Simulation summary

| formula | space group | case | functional | remark | result |
|---|---|---|---|---|---|
| orthorhombic Fe13Pt3 | Amm2 | - | r2SCAN meta-GGA | - | density 10.76 g/cm³; energy relative to the most stable decomposition products 33 meV/atom; E_coh per atom 4.99 eV atom⁻¹; Fermi-level density of states 0.53 per eV per atom |
| tetragonal Hf2W7Bi | P4/mmm | - | r2SCAN meta-GGA | - | density 16.78 g/cm³; energy relative to the most stable decomposition products 135 meV/atom; E_coh per atom 7.04 eV atom⁻¹; Fermi-level density of states 0.43 per eV per atom |
| MgZnBi | P-3m1 | (10-12) surface | r2SCAN+rVV10 | - | specific surface energy 0.49 J m-2 |
| monoclinic Cu5NbO4 | P2/c | - | r2SCAN meta-GGA | the magnetic order is undecided | magnetic moment 0.00 μB/atom |
| orthorhombic ordered Co2Ge0.5Si0.5 | Pbam | double counting: fixed, bands: pbesol, kelvin: 600 | PBEsol+DMFT at 600 K with a fixed double counting | - | minimum of the magnetic-ion character at the VBM and at the CBM (DMFT, 0 if gapless or if the gap is set by a wide band) 0.00 % |
| triclinic BiGeNbSe6 | P-1 | - | r2SCAN+rVV10 | - | formation enthalpy -0.53 eV atom⁻¹ |
| monoclinic P8O17 | P21/m | - | r2SCAN+rVV10 | - | G 29 GPa; modulus of elasticity in tension 71 GPa |
| monoclinic Y2MoN3 | C2/m | - | r2SCAN meta-GGA | - | formation enthalpy -1.51 eV atom⁻¹ |